First-principles data

* FeNi₉Ga₂ [P3̄m1], interstitial hydrogen atom (Hᵢ): DFT (r2SCAN) binding energy of one added H atom 0.18 eV, volume that one added H atom takes up 1.8 Å³, change of the cell's net moment with one H atom added -0.63 μB, net moment lost on adding one H atom 0.63 μB
* Zn₄Ga₃Al₅O₁₆ [P1], interstitial gold atom (Auᵢ): a hydrogen-like model (on r2SCAN's band mass) (remark: a hydrogen-like estimate) defect's donor level, below the conduction-band bottom 0.05 eV
* Hf₃TaWSi₃N [P3̄1m]: DFT (r2SCAN) volume 15.0 Å³ per atom
* Na5Li(C2O4)3 [P-1]: r2SCAN+rVV10 volume 10.9 Å³ per atom
* BeAu2O4 [I41/amd]: r2SCAN+rVV10 net moment 0.00 μB per atom
* ZnGa4As4Te [P-3m1]: r2SCAN+rVV10 theoretical band gap 0.00 eV
* PbLu₂UO₈ [I4̄m2]: hybrid DFT (HSE06) net moment 0.00 μB per atom
* TaAlSi38C40 [Pmm2]: r2SCAN+rVV10 density 3.49 g/cm³, energy above competing phases 38 meV/atom, cohesive energy 6.59 eV/atom